Calculated properties

Within HSE06, tetragonal Ti3MoRu3Co (P4mm, tetragonal) (+1% equibiaxial strain in (100)) is found to have a D(E) averaged from about 0.2 eV below to about 0.2 eV above EF of 0.282 states/eV per atom, a degree of spin polarisation around EF of 8.85 % and a largest single-site spin moment (m_max) of 1.991 μ_B.

Within mBEEF, tetragonal CsBaP (P4/nmm, tetragonal) (remark: doubtful) is found to have a harmonic average of the effective mass of holes over crystal directions of 1.323 m_e.

Within r2SCAN, rhombohedral Ge4SSeTe2 (R3m, rhombohedral) (R3m-ordered, unlike-pair fraction 20%) is found to have an atomic volume of 25.0 Å³ per atom.

Within TPSSh, orthorhombic Li2ZnGeS4 (Fmm2, orthorhombic) is found to have a calculated E_gap of 3.18 eV. When Li2ZnGeS4 (β, monoclinic, Pc) is measured, the band gap is 3.49 eV.

A 2D form of TiSn2Se6 (in-plane εxx = εyy = +4%) was studied in PBEsol, where its valence band maximum below the vacuum level equals 5.95 eV.

Within r2SCAN, rhombohedral Ti2Ta5 (R-3m, rhombohedral) (lattice parameters set to Ti2Mo5 values) is found to have a D(E) averaged from about 0.2 eV below to about 0.2 eV above EF of 1.385 states/eV per atom.

Within HSE06+D3, W3S2Se2Te2 (P3m1) (at 1.5 GPa) is found to have a ΔV/V0 of -3.496 %.

N-niobium pentoxide (-3.6% equibiaxial strain in (001)) was studied in r2SCAN (remark: doubtful: the cell isn't fully relaxed), where its elastic strain energy equals 44.41 meV atom⁻¹ and its average in-plane stress (σxx + σyy)/2 (tensile > 0) equals -13.76 GPa.

cubic BaVO3 (+3% uniaxial strain parallel to [111]) was studied in WC (remark: doubtful), where its largest single-site spin moment (m_max) equals 0.013 μ_B.

Within HSEsol, Pb2SeS3 (Pmc21) is found to have a calculated smallest valence-to-conduction band gap at the same k-point of 1.121 eV and a median energy of optical transitions of 3.962 eV.

monoclinic AuNiS2 (C2/c, monoclinic) was studied in MACE-MPA-0 (machine-learned potential) (remark: without LO-TO splitting), where its highest phonon wavenumber at q = 0 (without LO–TO splitting) equals 363 cm^-1.

tetragonal Ti2Nb3Ru5 (P4/mmm, tetragonal) was studied in HSE06, where its atomic volume equals 15.0 Å³ per atom.

monoclinic HfMnO4 (P21/c, monoclinic) was studied in PBEsol, where its magnetic moment per atom equals 0.00 μB per atom.

Within rev-vdW-DF2, GaAlSe2 (P-6m2) (-2% biaxial strain in the (0001) plane) is found to have an atomic volume of 24.3 Å³ per atom.

Within SevenNet-l3i5+D3(BJ) (machine-learned potential), Bi2SbGaS6 (R3m) (at 6 GPa) is found to have an atomic volume of 20.7 Å³ per atom.

Within EAM (force field), tetragonal CoAg2Cu2 (I4/mmm, tetragonal) is found to have a G_VRH of 36.48 GPa, a Hill Young's modulus EH of 99.32 GPa, an elastic tensor component C11 of 170.9 GPa, an elastic tensor component C12 of 73.26 GPa, an elastic tensor component C13 of 111.5 GPa and an elastic tensor component C33 of 140.5 GPa.

rhombohedral NiAlAsSe (R3m, rhombohedral) was studied in HSE06, where its calculated E_gap equals 0.00 eV.

tetragonal PdAuAl2 (P4/mmm, tetragonal) was studied in WC, where its D(E) averaged from about 0.4 eV below to about 0.4 eV above EF equals 0.245 states/eV per atom.

hexagonal Be2Hf (P6/mmm, hexagonal) (+2.25% uniaxial strain parallel to [11-20]) was studied in r2SCAN, where its lattice constant a equals 3.800 Å, its c equals 3.139 Å, its ρ_calc equals 8.224 g/cm3, its mean nearest-neighbor separation equals 2.349 Å, its smallest first-neighbour distance of beryllium equals 2.179 Å and its maximum first-shell Be–neighbour separation r_max equals 2.219 Å. As measured, unstrained Be2Hf (AlB2 type, P6/mmm) has a = 3.787, c = 3.159 Å. As measured, unstrained Be2Hf (P6/mmm) has a density of 8.322 g/cm³ (X-ray density).

rhombohedral Al3B4N6As (R3m, rhombohedral) (-0.8% equibiaxial strain in (0001)) was studied in TPSS, where its atomic volume equals 8.9 Å³ per atom.

Within HISS, Ti6Nb3FeRu2 (Cmmm) (-3% uniaxial strain along [100]) is found to have a D(E) averaged from about 0.4 eV below to about 0.4 eV above EF of 0.537 states/eV per atom.

monoclinic Mg2Pb4I11Br (Pm, monoclinic) was studied in MGGAC, where its calculated E_gap equals 3.24 eV.

Within r2SCAN, monoclinic Sc3Au2Al4 (C2/m, monoclinic) is found to have an atomic volume of 18.4 Å³ per atom.

Within WC, trigonal TaNbInGe (P-3m1, trigonal) is found to have a D(E) averaged from about 0.2 eV below to about 0.2 eV above EF of 0.710 states/eV per atom.